DFT results

Q: What does rVV10 give for triclinic C2H14F4O5SeZr (P-1, no. 2) (remark: without LO-TO splitting)?
A: The highest zone-center phonon is 3458 cm-1.

Q: What does PET-OMat-S (machine-learned potential) give for Mn2Fe3Pt3 (R-3m) (remark: not the ground state)?
A: The elastic constant C44 is 48.96 GPa, the Poisson's ratio (Hill average) is 0.323, the longitudinal speed of sound in a polycrystal is 4.269 km/s, the transverse speed of sound in a polycrystal is 2.184 km/s and the elastic Debye temperature is 302.3 K.

Q: What does HSE06 give for hexagonal cesium rubidium potassium phosphide (Cs4RbKP2) (P-62m, no. 189)?
A: The density is 3.440 g/cm³, the mean distance to the nearest neighbour is 3.590 Å, the lattice constant a is 10.29 Å, the lattice constant c is 11.33 Å and the mean distance from the P site to its 11 nearest neighbours is 3.760 Å.

Task: estimate the LAK result for monoclinic Cl4H2Si2 (P21/c, no. 14) (+0.5% axial strain in the [001] direction) (remark: doubtful).
Answer: electron effective mass 1.85 m_e

Task: estimate the r2SCAN result for monoclinic F6GaH6InN2 (Cm, no. 8) ((001) plane strained biaxially by -1%).
Answer: volume 9.8 Å³/atom

Task: estimate the r2SCAN result for K2SrPbGe2O7 (P3).
Answer: volume 18.1 Å³/atom

Task: estimate the HISS result for orthorhombic Fe3OSi (Cmcm, no. 63).
Answer: density of states within about 0.2 eV of the Fermi level 0.206 states/eV per atom, spin polarisation near the Fermi level -22.34 % and largest spin moment on one atom 3.301 μB

Q: What does HISS give for orthorhombic intermetallic Hg7Cu (Cmmm, no. 65)?
A: The calculated band gap is 0.00 eV.

Q: What does PBEsol give for tetragonal silver indium tin antimonide (Ag4InSn2Sb) (I4/mmm, no. 139)?
A: The formation energy is 0.15 eV/atom.

Q: What does PBEsol give for hexagonal zirconium titanium silicide (ZrTiSi) (P-62m, no. 189)?
A: The bulk modulus is 146 GPa.

Q: What does MACE-MPA-0 (machine-learned potential) give for cubic SbTl3 (Pm-3m, no. 221)?
A: The volume is 30.7 Å³/atom.

Task: estimate the HSE06+BSE result for cubic barium mercury molybdenum oxide (Ba2HgMoO6) (Fm-3m, no. 225).
Answer: binding energy of the lowest direct exciton 0.628 eV, energy of the lowest bright exciton 3.033 eV, onset of strong absorption (10 per μm) 2.945 eV, reflectance at 589 nm 17.54 % and refractive index at 589 nm 2.441

Task: estimate the HSE06 result for tetragonal barium silver palladium antimonide (Ba2Ag2Pd2Sb3) (I-4m2, no. 119).
Answer: density of states within about 0.2 eV of the Fermi level 0.159 states/eV per atom

Q: What does HSE06 give for cubic intermetallic PtIr3Al4 (Im-3m, no. 229)?
A: The lowest optical phonon at the zone centre (negative if imaginary) is 89.21 cm⁻¹.

Q: What does HSE06+D3 give for monoclinic C2HgN2Se2 (P21/c, no. 14) (-1% axial strain in the [010] direction)?
A: The lattice constant a is 6.110 Å, the lattice constant b is 4.275 Å, the lattice constant c is 12.08 Å, the density is 4.326 g/cm³, the mean distance to the nearest neighbour is 1.540 Å and the shortest distance from Se to its first shell of neighbours is 1.821 Å.

Q: What does RPA@r2SCAN give for orthorhombic molybdenum nitride (MoN) (Pnma, no. 62)?
A: The energy relative to the P63/mmc structure is -22.42 meV/atom.

Q: What does BLYP give for ZrIr6Al (P4/mmm) (+2% uniaxial strain along [001], other dimensions held)?
A: The density of states within about 0.2 eV of the Fermi level is 0.904 states/eV per atom.

Task: estimate the LDA result for trigonal C3Si2Ta (P3m1, no. 156).
Answer: density of states within about 0.2 eV of the Fermi level 0.471 states/eV per atom

Q: What does rSCAN give for AgCu7O4 (C2/m)?
A: The hole mass (harmonic mean over directions) is 0.655 m_e.

Task: estimate the PBEsol+SOC result for CoPd5 (R32) (-3% biaxial strain in the (0001) plane, other dimensions held).
Answer: magnetic moment 0.62 μB/atom

Q: What does evGW@r2SCAN give for trigonal SiSn (P-3m1, no. 164) (+1% axial strain in the [11-20] direction) (remark: doubtful)?
A: The calculated smallest direct gap is 0.740 eV.

Task: estimate the r2SCAN result for ZrV2C (Cmcm) (-2.4% biaxial strain in the (010) plane).
Answer: calculated band gap 0.00 eV

Q: What does r2SCAN give for Sc2Co4SnGe (P4/nmm) (on the lattice of Sc2Ir4SnGe)?
A: The bulk modulus is 77 GPa.

Q: What does r2SCAN give for tetragonal sodium nickel bismuth fluoride (NaNi2BiF8) (I422, no. 97)?
A: The magnetic moment is 0.33 μB/atom.